Computed values

[r2SCAN] Ti-Au-Zn compound TiAu₂Zn [Fm3̄m]: colour CIELAB (L*) = 69, colour CIELAB (a*) = 2, colour CIELAB (b*) = -7, colour CIELAB (C*) = 7
[r2SCAN] niobium oxide NbO₂ [P2₁/c]: distance to the next valence band = 0.00 eV
[r2SCAN] Zr5Sb3As [P63/mcm]: states at the Fermi level per eV per atom of its element (Zr 4d) = 0.90, states at the Fermi level per eV per atom of its element (Sb 5s) = 0.022, states at the Fermi level per eV per atom of its element (Sb 5p) = 0.16, states at the Fermi level per eV per atom of its element (As 4s) = 0.011, states at the Fermi level per eV per atom of its element (As 4p) = 0.30
[HSE06] Nb₃SeI₃Br₃Cl [P3m1]: theoretical least direct gap = 1.49 eV, theoretical band gap with spin-orbit coupling = 1.36 eV, theoretical least direct gap with spin-orbit coupling = 1.36 eV
[r2SCAN] potassium cobalt zinc hydride KCoZnH₆ [P312]: field gradient Vzz (K) = -2.51 ×10²¹ V/m², field gradient's asymmetry (K) = 0.00, quadrupole coupling size (K) = 3.66 MHz, highest NQR line (K) = 1.83 MHz, field gradient Vzz (Co) = 2.48 ×10²¹ V/m², field gradient's asymmetry (Co) = 0.00
[r2SCAN + SOC] gallium telluride Ga₂Te₅ [C2/m]: valence spin splitting = 0.00 meV, valence spin splitting coefficient α = 0.00 eV Å, conduction spin splitting = 0.00 meV, conduction spin splitting coefficient α = 0.00 eV Å
[r2SCAN] La-Pd-In-Al compound La₂Pd₄InAl₃ [P4̄m2]: wavelength (dip in reflectance) = 410 nm, reflectance (dip in reflectance) = 30 %
[r2SCAN+rVV10] C₂₀H₁₄O₂ [P1̄]: energy above hull = 155 meV/atom, cohesive energy = 5.46 eV/atom, density = 1.48 g/cm³
[r2SCAN] lanthanum magnesium indium nitride La₂MgInN [P4/mmm]: interband ε2 (3 eV) = 9.2, interband ε2 (5 eV) = 7.6
[r2SCAN+rVV10] C₁₇H₁₆O₂ [P1̄]: energy above hull = 159 meV/atom, cohesive energy = 5.11 eV/atom, density = 1.33 g/cm³
[r2SCAN + SOC] NaMnBO3 [C2/c]: magnetic anisotropy constant = 0.014 MJ/m³, magnetic anisotropy energy = 0.0055 meV per magnetic atom
[r2SCAN] CuAlF6 [R-3]: distance to the next valence band of its spin = 0.00 eV, distance to the valence top of the other spin = 0.01 eV
[r2SCAN] Ba-Mg-Al compound Ba₂Mg₉Al₃ [C2/c]: energy of formation = -0.11 eV per atom
[r2SCAN+rVV10] C₈H₁₄Br₂N₂O₂ [P2₁/c]: electron mass (along a) = 1.6 m_e, electron mass (along b) = 5.0 m_e, electron mass (normal to the ab plane) = 26 m_e
[HSE06] potassium silver cobalt chloride KAgCo₂Cl₆ [C2/c]: sizes of the largest moments within atomic spheres (Co) = 2.58 μB
[r2SCAN] CrPd5S [P4/mmm]: bulk modulus = 157 GPa